formula, symmetry, functional, result
CSn, #186, DFT-PBEsol, computed minimum vertical band gap 0.821 eV
Si3Ge2Sn, P3m1, GW (G0W0@PBE), computed E_gap 0.61 eV